Computed values

The reaction [C4H9O3P]H* + Hf(NMe2)4 → [C4H9O3P]Hf(NMe2)3* + HNMe2 (Hf(NMe2)4 = tetrakis(dimethylamido)hafnium) at a full inhibitor layer of butylphosphonic acid (bound by BuPO3H2 → PC4H10O3* + ½ H2; 5.9 per nm²), less one molecule per cell, on bare Mo(110) (1.54 nm² cell, gas at 10 Pa) was studied in transition-state theory on optB88-vdW//r2SCAN+rVV10 (remark: not checked against measurements; a structure isn't fully relaxed; from a constrained structure, not a true saddle; the final products' energy is unknown; the reference layer relaxed to a lower form; with estimated vibrations), where its log10 of net reaction events per site per second at 150 °C, disregarding competing reactions equals -41.9, its log10 of net reaction events per site per second at 250 °C, disregarding competing reactions equals -35.1 and its log10 of net reaction events per site per second at 350 °C, disregarding competing reactions equals -30.4.